Computed values

Task: estimate the PBEsol on HSE06 geometries result for the Alᵢ defect in alpha-Al₂O₃ (charge -2, spin 1/2, about C3 symmetry, nucleus: O with 3 Al at 1.75 to 1.80 Å, 2.96 Å from the atom with the most spin, mean of 3 alike) (remark: the state is in doubt; the sign means little, as η is near 1).
Answer: nuclear quadrupole coupling constant of ¹⁷O -3.22 MHz

Q: What does HSE06 ΔSCF on r2SCAN geometries give for a Ga atom (with a share of the trapped electrons; neighbours O at 1.83, 1.85 and 1.92 Å; nearest metal Zn at 2.51 Å; 1.6 Å from the defect) at an O vacancy holding one H (charge -1; as H on metal; the missing O was bonded to 2 Ga and 2 Zn; nearest metals Ga at 1.5 Å, Ga at 1.6 Å, Zn at 1.9 Å, Zn at 2.4 Å and Zn at 2.9 Å) in amorphous oxide of Ga and Zn in the atomic ratio 1:1 (remark: not checked against measurements; a learned potential made the glass; metals trap two of the electrons, and in HSE06 such forms are almost never as stable as charge +1; without the cell's charged background, about 0.2 eV higher per unit of positive charge)?
A: The Ga 2p BE shift vs. mean Ga BE of the defect-free film is -0.38 eV.

Q: What does PBEsol ΔSCF on r2SCAN+rVV10 geometries give for a Hf atom (bonded to 4 F, and to 2 O of the surface) of intact adsorbed HfF4 on dimerized Si(100) (2×1) fully covered by OH/H pairs, one per dimer, with the OH groups in line along one side of the row (adsorption density 0.85 nm⁻²) (remark: not checked against measurements; less sure, as electrons probably drifted into a level that the hole pulls down; less sure for a transition metal in a compound)?
A: The EB(Hf 4f7/2) − EB(Hf 4f7/2 of Hf bonded to 4 F in gas-phase HfF₄) is -3.41 eV.

Q: What does DD-PBE0 on r2SCAN geometries give for an extra Cu atom in amorphous GeSe2 (Fermi level at mid-gap) (remark: not checked against measurements; a learned potential made the glass; no lower charge was tried; the guest binds to a flaw of the glass in some cells)?
A: The lowest-energy charge state is -1 e.